Calculated properties

Task: estimate the r²SCAN result for Ho2InPd2 (space group P4/mbm) (remark: 4f moments left out).
Answer: net magnetization 0.0 μB per atom

Task: estimate the HSE06 result for SnW2O8 (space group P2/c).
Answer: net magnetization 0.0 μB per atom